Calculated properties

Crystal, Symmetry, Method, Heat of formation [eV/atom]
YCoC, No. 131, r2SCAN, -0.34
CaZnO2, Cmc21, r2SCAN, -2.36
GaBP2, I-42d, r2SCAN, -0.37
ordered Hg0.5Zn0.5Te, No. 122, r2SCAN, -0.38